Simulation summary

a Ge dangling bond (backed by three O) with P in place of the Ge near the interface of GeO2 on Ge(001), 3.6 Å into the amorphous GeO2 from interface 2 by TASK (remark: one site in one model; one charge is only metastable; the same calculation in HSE06 missed its lab check) => transition level above valence band of Ge (+1/0) -0.84 eV